DFT results

LaBi2O4I (P4/mmm) by HSE06 -> calculated bandgap energy 2.05 eV
tetragonal LiOH (anhydrous lithium hydroxide) (#129) by HSE06 -> calculated bandgap energy 6.13 eV
TlMg2TaO6 (R3) by DD-r2SCANH with spin-orbit coupling -> calculated bandgap energy 4.01 eV
rhombohedral SbI3 (antimony(III) iodide) (#167) by HSE06 -> calculated bandgap energy 0.98 eV [expt.: SbI3 (R-3): band gap = 2.2 eV]
ThPSe (I4/mmm) by r2SCAN+rVV10 -> calculated bandgap energy 0.00 eV
orthorhombic AgBiSeCl2 (#63) by HSE06 -> calculated bandgap energy 1.96 eV
orthorhombic Tl2InI3 (#65) by HSE06 -> calculated bandgap energy 1.30 eV
cubic CsScGeCl6 (#216) by r2SCAN+rVV10 -> calculated bandgap energy 3.35 eV